Simulation summary

NaTlSeS2 (space group Cmc21) by r2SCAN+rVV10 => shear modulus 11 GPa, Young's modulus 29 GPa
Rh₃Te₈ (rhodium telluride) (space group R3̄) by DFT-r2SCAN => shear modulus 46.5 GPa, Young's modulus 113 GPa
Tl6InAs3 (space group P21/m) by r2SCAN+rVV10 => shear modulus 8 GPa, Young's modulus 21 GPa
LiNbN2 (space group P63/mmc) by r2SCAN+rVV10 => shear modulus 64 GPa, Young's modulus 168 GPa
TaZnAl (space group Imma) by DFT-r2SCAN => shear modulus 128 GPa, Young's modulus 306 GPa
Sc₄SnS₃ (scandium tin sulfide) (space group P6̄m2) by DFT-PBE => shear modulus 51 GPa, Young's modulus 130 GPa
Cr₃BC (space group Cmcm) by DFT-r2SCAN => shear modulus 168.3 GPa, Young's modulus 397 GPa
Lu-Zn-Sn compound LuZnSn₂ (space group P4/nmm) by DFT-r2SCAN => shear modulus 32 GPa, Young's modulus 82 GPa
CoSeS (space group P2₁3) by DFT-PBE => shear modulus 70 GPa, Young's modulus 174 GPa
L12 Rh₃V by DFT-r2SCAN => shear modulus 170 GPa, Young's modulus 425 GPa
Sc3Al (space group P63/mmc) by DFT-r2SCAN => shear modulus 45 GPa, Young's modulus 111 GPa
α-sodium alanate by DFT-r2SCAN => shear modulus 14.8 GPa, Young's modulus 36 GPa